Computed values

clean (110) surface of tungsten, Cl atom (bonded to Si) of intact adsorbed SiCl4, 0.88 nm⁻² coverage / r2SCAN+rVV10 (remark: at best metastable, as a reacted form is lower) / bond length Cl-Si 2.02 Å / height above the adsorbate-free surface's top heavy atom 5.5 Å
4H-silicon carbide (P6_3mc), Cl(C)–Sc(Si), 4H polytype, -2 charge state, C1 symmetry / r²SCAN / bond length Cl-Si (the shortest at the defect) 2.135 Å / net spin moment 0 μB
bare Si(111), with adatoms and rest atoms (2×2), Cl atom (bonded to Si of the surface) of reacted SiMe3Cl (split into C3H9Si (on Si) and Cl (on Si)), 0.65 nm⁻² coverage / r2SCAN+rVV10 (remark: the real surface's full reconstruction is left out; other products may be lower) / bond length Cl-Si (to the surface) 2.08 Å / height above the adsorbate-free surface's top heavy atom 2.3 Å
bare zinc-blende ZnS(110), Cl atom (in Cl3Si; bonded to Si, and to Zn of the surface) of reacted SiCl4 (split into Cl3Si (on S and Zn) and Cl (on Zn)), coverage 0.82 per nm² / r2SCAN+rVV10 (remark: other products may be lower) / bond length Cl-Si 2.15 Å / bond length Cl-Zn (to the surface) 2.43 Å / height above the adsorbate-free surface's top heavy atom 1.7 Å